Calculated properties

## glassy zirconium bismuth titanium oxide (Zr0.5Bi0.25Ti0.25O1.875)
r2SCAN+rVV10 results
remark: a learned potential made the glass; this method failed its lab check; its conductivities tend to be low
k_AF (T = 300 K): 0.847 W m⁻¹ K⁻¹
thermal diffusivity (300 K): 0.348 mm²/s

## glassy tin zinc zirconium tungsten oxide (Sn0.54Zn0.23Zr0.14W0.09O1.86)
r2SCAN+rVV10 results
remark: a learned potential made the glass; this method failed its lab check; its conductivities tend to be low
k_AF (T = 300 K): 0.766 W m⁻¹ K⁻¹
thermal diffusivity (300 K): 0.313 mm²/s

## glassy tantalum niobium zirconium gallium oxide (Ta0.59Nb0.22Zr0.1Ga0.09O2.36)
r2SCAN+rVV10 results
remark: a learned potential made the glass; this method failed its lab check; its conductivities tend to be low
k_AF (T = 300 K): 0.711 W m⁻¹ K⁻¹
thermal diffusivity (300 K): 0.324 mm²/s

## glassy Se-Sb-As-P (23 at.% Sb, 17 at.% As and 9 at.% P, balance Se)
r2SCAN+rVV10 results
remark: a learned potential made the glass; this method failed its lab check; its conductivities tend to be low
k_AF (T = 300 K): 0.160 W m⁻¹ K⁻¹
thermal diffusivity (300 K): 0.117 mm²/s

## glassy C:H (25 at.% H, mass density 2.478 g cm⁻³)
r2SCAN+rVV10 results
remark: a learned potential made the glass; this method failed its lab check; its conductivities tend to be low
k_AF (T = 300 K): 1.72 W m⁻¹ K⁻¹
thermal diffusivity (300 K): 0.897 mm²/s

## glassy LaAlBaON (27 at.% La, 12.9 at.% Al, 4.4 at.% Ba, 38.4 at.% O and 17.3 at.% N)
r2SCAN+rVV10 results
remark: a learned potential made the glass; this method failed its lab check; its conductivities tend to be low
k_AF (T = 300 K): 0.675 W m⁻¹ K⁻¹
thermal diffusivity (300 K): 0.338 mm²/s

## amorphous Ge27Se73
r2SCAN+rVV10 results
remark: a learned potential made the glass; this method failed its lab check; its conductivities tend to be low
k_AF (T = 300 K): 0.140 W m⁻¹ K⁻¹
thermal diffusivity (300 K): 0.113 mm²/s

## glassy Se-Te-Ge (35 at.% Te and 23 at.% Ge, balance Se)
r2SCAN+rVV10 results
remark: a learned potential made the glass; this method failed its lab check; its conductivities tend to be low
k_AF (T = 300 K): 0.122 W m⁻¹ K⁻¹
thermal diffusivity (300 K): 0.101 mm²/s

## amorphous Hf33Al25La23Ti19 oxide
r2SCAN+rVV10 results
remark: a learned potential made the glass; this method failed its lab check; its conductivities tend to be low
k_AF (T = 300 K): 0.799 W m⁻¹ K⁻¹
thermal diffusivity (300 K): 0.336 mm²/s

## an amorphous solid of 55.0% SiO2, 25.0% Na2O, 11.0% CaO, 8.0% MgO, 1.0% Al2O3 by moles
r2SCAN+rVV10 results
remark: a learned potential made the glass; the cells have voids; this method failed its lab check; its conductivities tend to be low
k_AF (T = 300 K): 0.777 W m⁻¹ K⁻¹
thermal diffusivity (300 K): 0.370 mm²/s

## glassy Se-Te-Ge (10 at.% Te and 5 at.% Ge, balance Se)
r2SCAN+rVV10 results
remark: a learned potential made the glass; this method failed its lab check; its conductivities tend to be low
k_AF (T = 300 K): 0.128 W m⁻¹ K⁻¹
thermal diffusivity (300 K): 0.102 mm²/s

## glassy indium silicon tin magnesium oxide (In0.41Si0.24Sn0.23Mg0.12O1.675)
r2SCAN+rVV10 results
remark: a learned potential made the glass; this method failed its lab check; its conductivities tend to be low
k_AF (T = 300 K): 0.683 W m⁻¹ K⁻¹
thermal diffusivity (300 K): 0.292 mm²/s